First-principles data

1. KInTe2 (I4/mcm): phonons at Γ and the response to a field (r2SCAN+rVV10) εs (AMSET input) 10.5, effective polar optical phonon energy 20 meV
2. Y2CSe (P6_3/mmc), temperature: 600, bands: hse06, carriers: electrons, doping: 19: phonons at Γ and the response to a field (r2SCAN) εs (AMSET input) 49.5, effective polar optical phonon energy 47 meV